Simulation summary

F-43m ZnSe with [Li_Zn] = 1.4×10²¹ cm⁻³ (6.25% of Zn sites), periodic charge-neutral doping, pristine r2SCAN lattice constants, SOC not included; DFT (r2SCAN) (remark: the same calculation in HSE06 missed its lab check); absorption-edge blueshift: 0.555 eV; hole conductivity effective mass: 0.764 m_0; bare plasma frequency ω_p: 1.57 eV
CdTe (F-43m) with P on 3.12% of the Te sites (4.5×10²⁰ cm⁻³), periodic array of neutral dopants, at the undoped r2SCAN+rVV10 lattice, no spin-orbit coupling; HSE06 on r2SCAN geometries (remark: this method missed its lab check); absorption-edge blueshift: 0.212 eV; hole conductivity effective mass: 0.601 m_0; bare plasma frequency ω_p: 1.02 eV